r2SCAN gives CaGaGe (C2/m) an electronic density of states at the Fermi level N(E<sub>F</sub>) of 0.23 per eV per atom.